Within r2SCAN+SOC, the (010) surface of Pt3Si (C2/m) (3.9 Å film) (remark: doubtful: it includes the strain energy of another functional's geometry) is found to have a surface energy σ of 1.81 J m-2.